DFT results

| crystal | system | theory | remark | quadrupole coupling C_Q of ¹⁷O [MHz] |
|---|---|---|---|---|
| amorphous InGaZnO4 (cooled at 3 K/ps) | O atom (bonded to 2 In and 1 Ga; 3.50 Å from the defect) at an O vacancy (charge +2; the missing O was bonded to 3 In; nearest metals In at 2.3 Å, In at 2.6 Å, In at 2.7 Å, Ga at 2.8 Å and Ga at 3.1 Å) | LAK on r2SCAN geometries | such values missed their lab check; a learned potential made the glass | 4.51 |